Computed values

When C10H22Cl6Ga2Se2 (P-1) is calculated with r²SCAN+rVV10, the mean Bader basin volume (Ga) is 11.5 Å³, the mean Bader basin volume (C) is 9.1 Å³, the mean Bader basin volume (H) is 6.5 Å³, the mean Bader basin volume (Se) is 25.3 Å³ and the mean Bader basin volume (Cl) is 33.5 Å³. We ran r²SCAN+rVV10 shifted to the HSE06 gap on strontium platinum bromide (SrPtBr6) (C2/c) and found that its theoretical onset above band gap is 0.13 eV, its onset of direct absorption at 10 per μm is 2.75 eV, its direct absorption at 589 nm is 0.00 per μm and its efficiency of an ideal solar cell 0.5 μm thick by direct absorption is 12.1 %. We ran r2SCAN on TiRhSi (Pnma) and found that its mean Bader basin volume (Ti) is 10.1 Å³, its mean Bader basin volume (Rh) is 18.8 Å³ and its mean Bader basin volume (Si) is 14.0 Å³. We ran r2SCAN on the Sc-Ta-Al compound Sc3TaAl8 (R3m) (remark: metallic, and in good metals electrons carry most of the heat) and found that its bulk over shear modulus is 1.18, its longitudinal sound speed is 7.41 km/s, its transverse sound speed is 4.68 km/s, its mean sound speed is 5.15 km/s, its Debye temperature is 593 K and its minimum lattice thermal conductivity is 1.4 W/(m K).